Simulation summary

Task: estimate the r²SCAN+rVV10 result for the reaction Ga-O + H2S → Ga-SH + H-O of one molecule with one Ga-O bond in amorphous Ga2O3 (at one 2.01 Å bond picked as typical, with the attacked Ga bonded to 6 O, and the leaving O to 3 Ga at angles of 107° and 131° to the bond, with the molecule beside it, before it reacts) (remark: a learned potential made the glass; other bonds change too).
Answer: Bader charge of the attacked Ga 1.94 e, Bader charge of the leaving O -1.27 e, Bader charge of the molecule's S -0.05 e and Bader charge of the transferred H -0.01 e